Calculated properties

When Cs2TeCl4I2 [I4/mmm] is calculated with DFT-PBEsol, the median energy of the optical transitions is 4.592 eV.

When monoclinic HfGe3O8 [No. 3] is calculated with DFT-r2SCAN, the median energy of the optical transitions is 10.64 eV and the energy of mixing from GeO2 and HfO2 in the Pbcn structure is 40.42 meV/atom.

When orthorhombic CsSr2SbO5 [No. 71] is calculated with GW (G0W0 from r²SCAN), the median energy of the optical transitions is 11.58 eV.

We ran rev-vdW-DF2 on CaPbMoO5 [Imm2] and found that its median energy of the optical transitions is 6.208 eV and its energy of mixing from Pb2MoO5 and Ca2MoO5 in the I4mm structure is -2.154 meV/atom.

When monoclinic Lu4Te3S2O2 [No. 5] is calculated with DFT-HSE06 (remark: doubtful: the k-mesh, or the interpolation on it, may be too coarse), the median energy of the optical transitions is 4.950 eV.

When triclinic Mg4ZnSSe4 [No. 1] is calculated with DFT-r2SCAN, the median energy of the optical transitions is 6.743 eV.

When tetragonal Cs2NiBrCl5 [No. 107] is calculated with EV93, the median energy of the optical transitions is 3.613 eV.

When monoclinic Sn3Pb3O8 [No. 6] is calculated with DFT-r2SCAN, the median energy of the optical transitions is 4.851 eV and the energy of mixing from Pb3O4 and Sn3O4 in the Pbam structure is 178.8 meV/atom.